crystal & space group & method & result \\
\hline
CsLu5Se8 & Immm & r2SCAN with spin-orbit coupling & spin-orbit split-off energy Δ_SO (r2SCAN) 0.429 eV; VBM spin splitting (r2SCAN) 0.000 meV; α_R (VBM, r2SCAN) 0.00 eV Å; r2SCAN spin splitting at the conduction band minimum 0.000 meV; r2SCAN Rashba coefficient α_R at the CBM 0.00 eV Å \\
MgZn₂BeTe₄ & I4̄, #82 & r2SCAN with spin-orbit coupling & spin-orbit split-off energy Δ_SO (r2SCAN) 0.866 eV; VBM spin splitting (r2SCAN) 0.000 meV; α_R (VBM, r2SCAN) 0.01 eV Å; r2SCAN spin splitting at the conduction band minimum 0.000 meV; r2SCAN Rashba coefficient α_R at the CBM 0.07 eV Å \\
ordered AlAs₀.₂₅P₀.₇₅ & Pm, #6 & r2SCAN with spin-orbit coupling & spin-orbit split-off energy Δ_SO (r2SCAN) 0.142 eV; VBM spin splitting (r2SCAN) 0.000 meV; α_R (VBM, r2SCAN) 0.07 eV Å; r2SCAN share of the spin texture along one axis near the VBM 89 %; r²SCAN-calculated overall uniaxial share of spin polarisation at the valence band edge 82 % \\